compound	space group	system	method	remark	W_sep(with Mn) − W_sep(pure) per Mn atom for rigid cleavage [eV]	rigid-block cohesive strength estimated at the separation of maximum traction in r2SCAN [GPa]	peak traction change Δσ_max/σ_max,0 relative to the pure crystal (estimated at the r²SCAN peak opening) [%]
Rh	Fm-3m	cleavage through a sheet of Mn on Rh sites in the (111) plane, 4.0 Mn per nm² or 1 per 4 primitive cells of the plane, neutral cell, cut between atomic planes 2.19 Å apart	RPBE on rescaled r2SCAN geometries	not checked against measurements	-0.03	28.6	-4.1
TaN	P-6m2	cleavage through a sheet of Mn on Ta sites in the (10-10) plane, WC-type structure, 2.95 Mn per nm² or 1 per 4 primitive cells of the plane, neutral cell, cut between atomic planes 1.70 Å apart, with N outermost on one side and Ta on the other	RPBE on rescaled r2SCAN geometries	not checked against measurements; may be of another magnetic state	-2.09	44.2	-20.1